DFT (r2SCAN) gives HfO2 (P21/c) (baddeleyite structure, axes a < b < c, β = 100°, in tension along [101], other stresses relaxed) a transverse strain ε_⊥ orthogonal to [010] and the load under an applied tensile strain of 6.2% of -1.5 % and a transverse strain ε_⊥ orthogonal to [010] and the load under an applied tensile strain of 7.5% of -1.7 %.

HSE06 on r2SCAN geometries gives an O atom (neighbours In at 2.07 Å (which has 5 O), In at 2.23 Å (5 O), In at 2.23 Å (5 O), In at 2.45 Å (6 O); 2.59 Å from the defect) at interstitial H (charge -1; as H on metal; nearest metals In at 1.8 Å, In at 1.9 Å, In at 2.8 Å, In at 2.9 Å and In at 3.5 Å) in amorphous In₂O₃ (remark: such values missed their lab check; a learned potential made the glass; usually not the lowest form at this charge) a ¹⁷O NMR quadrupolar coupling parameter C_Q of 2.09 MHz and an asymmetry η_Q of the quadrupole coupling tensor of 0.85.

DFT (r2SCAN) gives a Zn atom (bonded to 4 O; 3.73 Å from the defect) at an O vacancy holding two H (charge 0; as two H on metals; the missing O was bonded to 2 In and 1 Ga; nearest metals Ga at 1.8 Å, In at 2.3 Å, In at 2.4 Å, Ga at 3.2 Å and Ga at 3.4 Å) in low-density non-crystalline InGaZnO₄ (mass density 5.24 g/cm³) (remark: such values missed their lab check; a learned potential made the glass) a QCC C_Q for Zn-67 of 25.2 MHz and an asymmetry η_Q of the quadrupole coupling tensor of 0.43.

transition-state theory on optB88-vdW//r2SCAN+rVV10 gives the reaction RuCp2 → C10H9Ru* + H* (by C-H scission, with the H going to the surface's N; RuCp2 = bis(cyclopentadienyl)ruthenium) at a full inhibitor layer of butanal (bound by butanal → C4H7O* + ½ H2; 5.6 per nm²) on clean TiN(100) (A = 1.78 nm², P = 10 Pa) (remark: not checked against measurements; a spectator ligand has slipped on or left its metal; an unconfirmed saddle; the inhibitors move aside, over an unknown barrier; with estimated vibrations) an Arrhenius E_a of the reaction from the adsorbed state at 250 °C of 3.42 eV, a log10 k_fwd (k_fwd in s⁻¹, adsorbed reactant) at 250 °C of -20.2, a log10(k_rev/s⁻¹) at 250 °C of 11.9 and a lg(r_f / s⁻¹) per site, reverse reaction excluded, T = 250 °C of -26.0.